First-principles data

According to HSE06 at r2SCAN's lattice, the Ti_Hf–N_i complex in baddeleyite-type HfO2 (charge -1, at a 3-fold site of O, C1 symmetry) (remark: the structure may be metastable in r2SCAN) has a bond length r(N–O) in the defect centre of 1.433 angstrom.